First-principles data

MgSnSb₂ (#122) was studied in r²SCAN+rVV10, where its lattice thermal conductivity along the most conductive direction at 300 K (BTE, r2SCAN) equals 8.02 W m⁻¹ K⁻¹.
Within r²SCAN, AlThSbO6 (P312) is found to have a lattice thermal conductivity along the most conductive direction at 300 K (BTE, r2SCAN) of 11.39 W m⁻¹ K⁻¹.